Computed values

When one F atom replacing one O atom in amorphous In-Ga-Zn oxide (In:Ga:Zn atomic ratio 2:1:3) (O site, d(O–In) = 2.10, 2.10, 2.26 Å and d(O–Zn) = 2.17 Å in the defect-free cell) is calculated with HSE06 hybrid DFT (remark: a learned potential made the glass; not checked against measurements; one site in one model), the reaction energy E$_r$ for occupying the vacant O site from ½F$_2$ (charge state going from 0 to +1, electron chemical potential at the CBM, negative if downhill) is -5.02 eV and the reaction energy E$_r$ for occupying the vacant O site from ½F$_2$ (charge state going from +2 to +1, electron chemical potential at the CBM, negative if downhill) is -4.15 eV.
We ran r2SCAN+rVV10 on GaN (wurtzite), Be content 8.33% and Ti content 8.33% of cation sites (0 GPa, Ga$_{40}$Be$_4$Ti$_4$N$_{48}$ quasirandom supercell, single configuration, one polar domain) (remark: not checked against measurements) and found that its e33 piezoelectric coefficient is 0.78 C m⁻², its e31 piezoelectric coefficient is -0.35 C m⁻², its e15 piezoelectric coefficient is -0.22 C m⁻² and its effective piezoelectric stress coefficient e$_{31}$,f of a clamped film is -0.57 C m⁻².
When H migration by the interstitial mechanism in alpha-Al2O3 in R-3c (path: the lowest for long-range travel, charge +1) is calculated with r2SCAN meta-GGA (remark: not checked against measurements), the migration energy E$_m$ at ΔV/V$_0$ = -1.5% (hydrostatic) is 0.893 eV, the migration energy E$_m$ at ΔV/V$_0$ = +1.5% (hydrostatic) is 0.867 eV, the E$_m$ at -2% biaxial (001) in-plane strain is 0.861 eV, the E$_m$ at +2% biaxial (001) in-plane strain is 0.895 eV, the E$_m$ under [100] uniaxial stress at -1% strain (most favourable orientation) is 0.855 eV and the E$_m$ under [100] uniaxial stress at +1% strain (most favourable orientation) is 0.892 eV.
When a (10$\bar{1}$0) slab of NbSi$_2$ in P6$_4$22, hexagonal (outer planes as cut: Si2/Nb/Si2/Si at depths of 0.0/0.7/1.3/2.0 Å) is calculated with r2SCAN+rVV10//rev-vdW-DF2 (remark: not checked against measurements), the γ$_{surf}$ (at mid-range chemical potentials) is 2.61 J/m2.
We ran r2SCAN+rVV10//rev-vdW-DF2 on O$_2$ dissociation (O$_2$* → 2 O*) on Ir(111) with 1.9 preadsorbed acac ligands per nm² (1.61 nm² cell, acac: acetylacetonate) (remark: the same calculation in rev-vdW-DF2 missed its lab check on clean surfaces' barriers; the barrier may be too high, as the path starts above the reactants' lowest state) and found that its reverse activation energy relative to the separately adsorbed products is 2.70 eV.
When a nearest-neighbor Cl$_{\mathrm{O}}$–V$_{\mathrm{O}}$ pair in m-ZrO$_2$ (global-minimum configuration found for each charge state) is calculated with HSE06 hybrid DFT (remark: the supercell may bias an open shell's anisotropy; not checked against measurements), the ΔE$_f$ (q = +2, E$_F$ = E$_{VBM}$) at a hydrostatic volume change ΔV/V$_0$ = -1.5% is 52 meV, the ΔE$_f$ (q = +2, E$_F$ = E$_{VBM}$) at a hydrostatic volume change ΔV/V$_0$ = +1.5% is -103 meV, the formation energy at +2% (001) biaxial strain relative to the unstrained crystal, charge state +2, Fermi level at the valence band maximum is -341 meV, the ΔE$_f$ (q = +2, E$_F$ = E$_{VBM}$) at -1% strain under uniaxial stress along [100] is -33 meV and the ΔE$_f$ (q = +2, E$_F$ = E$_{VBM}$) at +1% strain under uniaxial stress along [100] is 17 meV.
When a Si atom (bonded to 4 O at 1.61 to 1.63 Å; 3.0 Å from the defect's centre; 5.3 Å into the amorphous SiO2 from the interface) at a Si dangling bond (backed by three O) (charge 0; spin moment 1 μB; 3.1 Å into the amorphous SiO2 from the interface) in a stack of SiO$_2$/Si(001) interface is calculated with HSE06 ΔSCF (remark: atoms' shifts narrowly missed their lab check; one small model of the interface; the mean of any spin-split line; the frozen core made Si's shifts 12% too large in test molecules; includes this model's interface dipole), the Si 2p core-level binding-energy shift ΔE$_B$ from the average peak position inside the pristine silicon is 4.11 eV.
We ran optB88-vdW//rev-vdW-DF2 on HCOOH* → HCOO* + H* on Mo(110) already carrying 6.2 × 10¹⁴ O adatoms/cm² (surface cell area 1.12 nm²) (remark: the same calculation in rev-vdW-DF2 missed its lab check on clean surfaces' barriers; the layer rearranges into a higher form than its reference, and a lower one may exist; the barrier may be too high, as the path starts above the reactants' lowest state) and found that its activation energy from the adsorbed reactant is 0.49 eV.
When a Zn atom (bonded to 4 O; 2.19 Å from the defect) at an O vacancy holding two H (charge +2; as one H on metal and a hydroxyl; the missing O was bonded to 2 In and 2 Zn; nearest metals In at 2.0 Å, In at 2.2 Å, Zn at 2.2 Å, Zn at 2.3 Å and Ga at 3.4 Å) in amorphous InGaZnO$_4$ with a low mass density of 5.24 g cm⁻³ is calculated with LAK on r2SCAN geometries (remark: such values missed their lab check; a learned potential made the glass), the electric quadrupole interaction constant C_Q(⁶⁷Zn) is 35.7 MHz.
When wurtzite GaN with Sr on 4.17% of the cation sites and Hf on 4.17% of the cation sites (stress-free, one quasi-random Ga44Sr2Hf2N48 cell, single domain) is calculated with HSE06 hybrid DFT (remark: not checked against measurements), the stiffness tensor element c$_{11}$ is 326 GPa, the stiffness tensor element c$_{12}$ is 131 GPa, the stiffness tensor element c$_{13}$ is 104 GPa, the stiffness tensor element c$_{33}$ is 338 GPa and the stiffness tensor element c$_{44}$ is 89 GPa.
When e + Mo(O)H → O + MoH+ + 2e (dissociative ionization, gas phase) is calculated with PBE0-D3(BJ)//ωB97X-D3(BJ) (remark: not checked against measurements), the reaction threshold energy from thermochemistry at 0 K is 13.33 eV.
When an isolated slab with 6 metal-atom layers built from bulk P21/c HfO$_2$ in the (001) orientation (H$_2$O uptake: 3 per 26 Å² per face) is calculated with r2SCAN+rVV10 (remark: not checked against measurements), the excess energy over the bulk monoclinic (P21/c) polymorph and free H$_2$O molecules at 0 K is -137.2 meV per cation.
When gaseous PdI2⁺ (doublet, rearranged, cation of: palladium diiodide) is calculated with ωB97X-D3(BJ), the zero-point vibrational energy (ZPVE) is 0.032 eV.
When the gas-phase dissociative electron attachment e⁻ + Ta(NEt2) → Ta + NEt2⁻ is calculated with ωB97M-V//ωB97X-D3(BJ) (remark: not checked against measurements; an atom's spin-orbit lowering may be too small), the reaction threshold energy from thermochemistry at 0 K is 2.69 eV.
We ran PBEsol ΔSCF on r2SCAN geometries on an N atom (bonded to 1 Si at 1.74 Å and 4 Ti at 2.13 to 2.51 Å; 0.7 Å outside the electrode's outer plane) in a stack of sandwich of non-crystalline SiO$_2$ between TiN(001) slabs (oxygen content raised by 1.7 atoms per nm²) (remark: atoms' shifts narrowly missed their lab check; one small model of the interface) and found that its N 1s core-level binding energy referenced to E$_F$ and calibrated against one experimental peak is 397.06 eV, its N 1s chemical shift from the mean binding energy in the electrode interior is -0.38 eV, its N 1s BE shift due to initial-state effects, relative to the average BE inside the electrode is -0.59 eV and its core-hole screening contribution to the N 1s binding energy shift from the average line position inside the electrode is 0.21 eV.
We ran r2SCAN+rVV10 on a rutile TiO$_2$/SnO$_2$ (100) superlattice (2 and 1 cation planes in turn, stress-free, space group Pnn2) (remark: not checked against measurements; the rutile cell can't hold a distortion that may lower it) and found that its Sn effective coordination number is 6, its max. Sn displacement from ideal site is 0.00 angstrom and its max. O displacement from ideal site is 0.07 angstrom.
We ran B2GP-PLYP-D3(BJ)//ωB97X-D3(BJ) on gaseous AlMe2(iBu) (name: isobutyldimethylaluminium) (remark: not checked against measurements; the ion is at best metastable) and found that its adiabatic electron affinity is -0.07 eV and its anion vertical electron detachment energy (VEDE) is 0.65 eV.
When an isolated pair of neutral B and S atoms (lowest electronic state found, the interaction energy over the bare nuclei's repulsion) is calculated with scalar-relativistic r2SCAN (remark: not checked against measurements), the interatomic screening function at 1.3 Å separation is -0.00294 and the interatomic screening function at 1.4 Å separation is -0.00587.
We ran HSE06 (partly with r2SCAN force constants) + T-matrix and Boltzmann transport on a Mg$_{\mathrm{Sn}}$ center in rutile SnO$_2$ (-2 charge state, 1 × 10²⁰ defects per cm³, excluding scattering by free carriers, isotropic average) (remark: the same calculation in r2SCAN missed its lab check on dopants that give free carriers) and found that its phonon thermal conductivity at 300 K with the defect's mass mismatch but unchanged force constants is 41.2 W/m-K.
When a surface O atom (bonded to H and Si, and to B of the adsorbate; donating an H bond to O; 0.1 Å below the adsorbate-free surface's top heavy atom) beside intact adsorbed BF3 on Si(100)-(2×1) with every dimer capped by one OH and one H, the OH groups aligned on one side of the row (at a coverage of 0.85/nm²) is calculated with r2SCAN ΔSCF on r2SCAN+rVV10 geometries (remark: its lab check passed, but had no case like this), the O 1s core ionization energy (relative to the vacuum level of the surface with no adsorbate, calibrated using one experimental peak) is 538.23 eV.
We ran transition-state theory on ωB97M(2)//PBE0-D3(BJ) on the gas-phase reaction SiH2(NHtBu)2 + HF → SiHF(NHtBu)2 + H2 (remark: not checked against measurements; the barrier from the reactants' complex may be much higher) and found that its base-10 logarithm of the per-molecule reaction rate in s⁻¹ at 200 °C and p(co-reactant) = 100 Pa is -9.9, its base-10 logarithm of the per-molecule reaction rate in s⁻¹ at 300 °C and p(co-reactant) = 100 Pa is -7.7 and its base-10 logarithm of the per-molecule reaction rate in s⁻¹ at 400 °C and p(co-reactant) = 100 Pa is -6.2.
We ran scalar-relativistic CCSD(T) on an isolated pair of neutral Ti and Co atoms (lowest electronic state found, classical scattering by the repulsive part of the potential, by centre-of-mass energy) (remark: not checked against measurements; less sure, as one determinant describes the pair poorly) and found that its MTCS at 100 eV is 2.86 Å², its MTCS at 300 eV is 1.79 Å², its MTCS at 1000 eV is 0.995 Å² and its MTCS at 3000 eV is 0.509 Å².
We ran ωB97M-V/SMD//B3LYP-D4 with no outer waters on the aqueous conversion of [Co(C4H3O6)(H2O)3]⁻ (octahedral, quartet, ligand bound by 1 alcohol O, 1 alcohol OH and 1 carboxyl O, protonated at coordinated alcohol O) to [Co(C4H4O6)(OH)(H2O)4]⁻ (octahedral, quartet, ligand bound by 1 carboxyl O, protonated at alcohol O ×2) (balanced by liquid water; ligand, in any protonation state: L-tartrate) (remark: not checked against measurements) and found that its standard-state Gibbs free energy change (25 °C) is 22.1 kJ mol⁻¹.
When a V$_{\mathrm{C}}$ center in 4H-SiC (4H polytype, charge -2, on the C site with 4 Si at 1.89 Å, atom: C with 4 Si at 1.85 to 2.14 Å, 3.0 Å from the defect) is calculated with HSE06 ΔSCF on r2SCAN geometries (remark: such values missed their lab check), the C 1s XPS chemical shift vs. the equivalent site in the defect-free crystal is -1.34 eV and the C 1s core-level binding energy shift relative to the average over C sites in the perfect crystal is -1.31 eV.